| crystal | theory | remark | result |
|---|---|---|---|
| amorphous Si76P24 oxide | r2SCAN | a learned potential made the glass | static relative permittivity εr 4.17 |
| amorphous As40Ge20Se40 | a learned potential | - | ρ 4.387 g/cm^3; atom density 34.72 atoms/nm³; ⟨CN⟩ 2.819 |
| a-As23Se39S38 | r²SCAN with HSE06's shift | a learned potential made the glass | refractive index at a wavelength of 1550 nm 2.506 |
| amorphous La57Ti43 oxide | r²SCAN+rVV10 | a learned potential made the glass | ρ 5.450 g/cm^3; modulus of elasticity in tension 95.4 GPa; avg. CN of cations 6.50; average nearest-neighbor bond length 2.302 Å; formation energy -3.63 eV per atom |